* clean ruthenium (0001) surface, inhibitor layer of diethyl sulfide (bound by Et2S → C2H5S* + C2H5*), lateral cell area: 1.57 nm²: rev-vdW-DF2//r2SCAN+rVV10 (remark: r2SCAN+rVV10 missed its lab check on layers' densities and losses; this form may be reached only by further steps) saturated surface coverage, with filling stopped when sites run out or the energy gain per further molecule is more than 1.7 eV below that of the first 2.5 molecules per nm²
* non-crystalline Al2O3 with 7.2 surface OH groups per square nanometer, reaction O-H* + MoO2Cl2 → O-MoO2Cl* + HCl at a full inhibitor layer of trichloro(propyl)silane (bound by Si(nPr)Cl3 + H* → SiC3H7Cl2* + HCl; 2.7 per nm²), lateral cell area: 1.11 nm²: rev-vdW-DF2//r2SCAN+rVV10 (remark: not checked against measurements; one patch of a glass that a learned potential made; the separated products may be too high; the slab has a lower form) reaction energy between isolated reactants and isolated products 0.43 eV
* a-InGaZnO4 (cooling rate 3 K/ps), Zn atom (bonded to 4 O at 1.87 to 2.14 Å), quenched structure 4, no defects: LAK on r2SCAN geometries (remark: such values missed their lab check; a learned potential made the glass) zinc-67 quadrupolar coupling C_Q -25.1 MHz
* atomic O adsorbed on Ni/Si-terminated NiSi(111): rev-vdW-DF2 smallest bond length between O of the adsorbate and Si of the surface 1.70 angstrom
* lithium and niobium co-doped GaN, hexagonal BN-like polymorph with planarity enforced, 12.5% and 12.5% of cation sites respectively, fully relaxed Ga36Li6Nb6N48 supercell, one special quasi-random structure: r2SCAN+rVV10 average volume per cation 22.59 Å³, lattice constant ratio (c/a) 1.391
* V3Si (Pm-3n), silicon atoms randomly occupying vanadium lattice sites, mean over directions with stationary atoms, defect-to-lattice-site ratio 6.2:100, or 8% of the vanadium positions: PBEsol + Kubo-Greenwood (remark: not checked against measurements) residual electrical resistivity 116 uOhm cm, concentration-normalised residual resistivity of the defects 19 μΩ cm per % of sites
* clean molybdenum (110) surface, triethylaluminium adsorbed on a full inhibitor layer of (dimethylamino)trimethylsilane (bound by SiMe3(NMe2) → SiC5H14N* + ½ H2; 2.0 per nm²), lateral cell area: 1.54 nm²: rev-vdW-DF2//r2SCAN+rVV10 (remark: not checked against measurements; the inhibitors move aside, over an unknown barrier) adsorption energy of the intact molecule, negative when bound -1.13 eV
* hydroxylated rutile SnO2(110), with 4.7 terminal OH and 4.7 bridging OH per nm², after adsorbing 4.7 HF per nm², removal of one surface atom as H2O(g), lateral cell area of 1.29 nm²: RPBE//r2SCAN+rVV10 (remark: not checked against measurements; an upper bound; sensitive to the slab's thickness) lowest-energy removal cost among the sites examined, any ligands taken off the surface 0.61 eV
* the reaction SiBr2I* → SiBr2* + I* on Si-terminated ZrSi2(021) (axes c < a < b): harmonic transition-state theory on r2SCAN+rVV10//rev-vdW-DF2 (remark: the same calculation in rev-vdW-DF2 missed its lab check on barriers) log10 of the forward rate constant in s⁻¹ at 200 °C 11.7, log10 of the forward rate constant in s⁻¹ at 300 °C 11.8, log10 of the forward rate constant in s⁻¹ at 400 °C 11.9, log10(k_rev/s⁻¹) at 300 °C, per site at unit coverages 2.9
* bare W(110), reaction Mo(NtBu)2(NMe2)2 → Mo(NtBu)(NMe2)2* + NtBu* (Mo(NtBu)2(NMe2)2 = bis(tert-butylimido)bis(dimethylamido)molybdenum), 1.48 nm² cell, gas at 10 Pa: transition-state theory on r2SCAN+rVV10 (remark: this method missed its lab check on sticking probabilities; other bonds change too; the saddle covers only part of the step; with estimated vibrations) log10 of the forward prefactor in s⁻¹ at 250 °C, with the adsorbed state as the initial state 14.0, log10[k(250 °C)/s⁻¹] for the adsorbed precursor state reacting 10.3
* hexagonal CdS, point defect In_Cd: r2SCAN+rVV10 Q_Bader(In), q = +1 1.38 e
* gas-phase ion-pair formation e⁻ + SnMe3(OMe) → SnMe3⁺ + OCH3⁻ + e⁻: B2GP-PLYP-D3(BJ)//ωB97X-D3(BJ) (remark: not checked against measurements) thermochemical threshold at 0 K 8.32 eV
* anatase TiO2(001) hydroxylated to 4.7 terminal OH groups/nm², S atom (bonded to H and C, and to Ti of the surface) of intact adsorbed EtSH, surface coverage 0.78 nm⁻²: HSE06 ΔSCF on r2SCAN+rVV10 geometries (remark: its lab check passed, but had no case like this; the real surface's full reconstruction is left out) S 2p3/2 core-level binding energy (CLBE, from the surface's pre-adsorption vacuum level, aligned to one measured peak) 169.04 eV
* Rh(acac)(cod) adsorbed on Rh(111) precovered with 3.8 NH per nm², 1.57 nm² cell, acac: acetylacetonate, cod: 1,5-cyclooctadiene: optB88-vdW//rev-vdW-DF2 (remark: the same calculation in rev-vdW-DF2 missed its lab check on clean surfaces) chemisorption or physisorption energy (negative if bound) -2.03 eV, ΔE_ads relative to the clean surface (positive = weaker adsorption) 0.71 eV
* amorphous In-Ga-Zn oxide (In:Ga:Zn = 1:3:2), Ga atom (bonded to 4 O; 3.63 Å from the defect) at interstitial H (charge -1; as a hydroxyl; nearest metals Ga at 2.4 Å, Zn at 2.6 Å, In at 3.0 Å, Ga at 3.1 Å and Zn at 3.3 Å): r2SCAN (remark: not checked against measurements; a learned potential made the glass; metals trap two of the electrons, and in HSE06 such forms are almost never as stable as charge +1; includes a lasting rearrangement of the glass; without the cell's charged background, about 0.2 eV higher per unit of positive charge; with the core hole its sign may differ) ΔE_B(Ga 1s, initial state) with respect to the pristine-film Ga average -0.02 eV, initial-state Ga 1s core-level binding energy shift relative to the same atom in the defect-free structure 0.13 eV
* gas-phase bond fission of SeHI yielding SeH + I: PBE0-D3(BJ)//ωB97X-D3(BJ) (remark: not checked against measurements) BDE at 0 K 1.79 eV
* otherwise H-covered GaN(0001), reaction NH3(g) + CH3* → NH2* + CH4(g) (exchange with a surface group; the molecule's H atom bonds to the surface group's C atom, and the rest of the molecule stays on the surface) at a surface Sc atom next to Ga, H on three top atoms in four, a neighbouring Ga bears H, 1.05 nm² cell: r2SCAN+rVV10 zero-point vibrational energy (ZPVE) correction to the barrier height, measured from the adsorbed state -0.12 eV, change in the transition-state energy on including ZPE, versus separated reactants 0.02 eV, ΔZPE_ads before reaction 0.14 eV, zero-point energy correction to the reaction energy from the separated reactants to the separated products 0.10 eV
* a shorted capacitor of wurtzite Al0.67Sc0.33N (0001) between Ti-ended TiN(111) electrodes, 8 cation planes thick, ordered alloy with zigzag chains of the rarer cation, rock-salt TiN strained to fit the film, abrupt single-domain model, with 2/3 N added for each outermost cation at its top interface, polarized away from the top interface: r2SCAN+rVV10 (remark: not checked against measurements) bulk-averaged out-of-plane polar cation–anion offset Δz_bulk 0.50 angstrom
* HfO2 (Pca2₁), (011) film, equibiaxial strain -3%, single domain, long axis labelled 1, polarization axis labelled 3 with its sense taken from the fluorite parent: r2SCAN (remark: not checked against measurements) out-of-plane d33,f of a substrate-clamped film 0.01 pm/V
* gaseous AlH(SiMe3)⁺, singlet, cation of: hydrido(trimethylsilyl)aluminium: ωB97X-D3(BJ) Al partial atomic charge (Hirshfeld) 0.77 e, net Hirshfeld charge on the single-atom hydrogen ligand of the central aluminum -0.10 e, Hirshfeld charge on the trimethylsilyl ligand 0.33 e
* Ag-for-W substitution in a freestanding 2H-phase WS2 monolayer: dielectric-dependent range-separated hybrid r2SCAN (remark: such values missed their lab check) (1+/0) level relative to the valence band maximum 0.76 eV, (1+/0) level's depth below the conduction band minimum 2.16 eV, CTL (+1/0) w.r.t. vacuum -5.67 eV, (0/1−) level relative to the valence band maximum 1.83 eV, (0/1−) level's depth below the conduction band minimum 1.10 eV, CTL (0/-1) w.r.t. vacuum -4.60 eV
* TiN/o-Hf0.5Zr0.5O2/TiN stack in short circuit ((001)-oriented Pca2_1 film, Ti-terminated (111) electrodes), 8 cation planes thick, ordered alloy, rock-salt TiN strained to fit the film, abrupt single-domain model, polarization counted from cubic fluorite, with 1/2 F added for each outermost cation at its top interface: RPBE on r2SCAN+rVV10 geometries (remark: not checked against measurements) energy asymmetry between the polar states, E(P_up) − E(P_down) -0.16 J m⁻²
* amorphous indium gallium oxide with an atomic In:Ga ratio of 3:1, O atom (bonded to 3 In and 1 Ga at 1.98 to 2.25 Å), quenched structure 3, no defects: HSE06 on r2SCAN geometries (remark: such values missed their lab check; a learned potential made the glass) ¹⁷O QCC (C_Q) -2.58 MHz
* amorphous indium zinc oxide with an atomic In:Zn ratio of 1:3, Zn atom (bonded to 4 O at 1.93 to 2.02 Å) (the lower in coupling of 2 such), quenched structure 1, no defects: r2SCAN with semicore states (remark: such values missed their lab check; a learned potential made the glass) zinc-67 quadrupolar coupling C_Q -10.3 MHz